DFT results

- Ti4MoCu3 (P4/mmm): EAM (force field) cell volume per atom 15.2 Å³/atom
- α-WB (I41/amd): DFT (r2SCAN) calculated electronic band gap 0.00 eV [measured: band gap = 0 eV (a metal, no gap)]
- monoclinic LaSeO$_3$Cl (No. 11): r2SCAN+D3(BJ)-ATM static dielectric constant κ 8.9
- rhombohedral BaSrCuGa (No. 160): vdW-DF3-opt1 cell volume per atom 33.2 Å³/atom
- tetragonal YHfNb$_2$Ge$_2$ (No. 99): hybrid DFT (HSE06) calculated electronic band gap 0.00 eV
- Mo5W (P4/mmm), on the lattice of Ta5W: DFT-PBEsol basal-plane resistivity due to electron-phonon scattering at room temperature 9.854 μΩ·cm, phonon-limited resistivity along the c axis at room temperature 10.66 μΩ·cm, electron-phonon mass enhancement parameter λ 0.510, mean free path of electrons at room temperature 8.759 nm
- hexagonal SrPdIn (No. 187): hybrid DFT (HSE06) (remark: doubtful: it includes the strain energy of another functional's geometry) heat of formation -0.65 eV atom⁻¹
- TiZrCu (I4mm): r2SCAN-L density of states within about 0.2 eV of the Fermi energy 0.646 states/eV per atom, mean Fermi velocity ⟨v$_F$⟩ 3.199 10⁵ m/s
- NiAs-type AlP (P63/mmc): hybrid DFT (HSE06) (remark: without LO-TO splitting) highest optical phonon frequency at Γ 463 1/cm
- SrCa5O6 (C2/m), -1.5% biaxial strain in the (001) plane: DFT-PBEsol lowest zone-center optical phonon frequency (negative if imaginary) 155.9 1/cm, mean clamped-ion dielectric constant 3.878, n$_∞$ (orientational average) 1.969
- monoclinic Ba$_4$AsSbBr$_2$ (No. 10): r2SCAN+D4 (remark: doubtful) mean clamped-ion dielectric constant 5.550, n$_∞$ (orientational average) 2.356
- Nb4Ni4SiGe3 (I4mm): DFT-PBEsol heat of formation -0.58 eV atom⁻¹
- monoclinic TiNbWN$_3$ (No. 8): DFT-PBEsol cell volume per atom 10.0 Å³/atom
- tetragonal Ag$_3$Pd (No. 139), same cell size and shape as Ag$_3$Cu: r2SCAN+rVV10 density of states within about 0.2 eV of the Fermi energy 0.266 states/eV per atom, mean Fermi velocity ⟨v$_F$⟩ 11.24 10⁵ m/s
- rhombohedral La$_6$MoS$_{12}$ (No. 148): PET-OMAD-S (machine-learned potential) lowest zone-center optical phonon frequency (negative if imaginary) -88.44 1/cm
- orthorhombic SrPbBr$_3$Cl (No. 25): r2SCAN+rVV10 (remark: doubtful: the cell and its end members may not have kept one structure) mixing energy relative to SrPbCl$_4$ and SrPbBr$_4$ in the P4/mmm structure 7.183 meV atom⁻¹
- trigonal KIrTe$_2$ (No. 164): hybrid DFT (HSE06) (remark: without LO-TO splitting) highest optical phonon frequency at Γ 190 1/cm
- Nb2CoNi3Si4 (C222): SevenNet-0 (machine-learned potential) cell volume per atom 13.1 Å³/atom
- orthorhombic In$_3$PAsN (No. 44): PET-MAD-S 1.6 (machine-learned potential) cell volume per atom 22.6 Å³/atom
- NdRuSi3 (I4mm): PBEsol+SOC net spin moment 0.64 Bohr magnetons per atom
- RbHS (P21/m): DD-RSH-CAM calculated minimum direct band gap 5.922 eV
- tetragonal CdTl$_2$Cl$_2$ (No. 139): OFR2 heat of formation -0.64 eV atom⁻¹
- Y2Sc2InN5 (R3m): r2SCAN+D3(BJ) average electron effective mass 0.38 m_0
- Pt2AgCu3 (P4/mmm): DFT (r2SCAN) ρ$_{0λ}$ along c 10.61 10⁻¹⁶ Ω m²